At the Hartree-Fock level, RbKCaSnO4 (P2/m) (remark: doubtful: it includes the strain energy of another functional's geometry) shows an enthalpy of mixing ΔH_mix from the P2/m end members K2CaSnO4 and Rb2CaSnO4 of -13.19 meV per atom.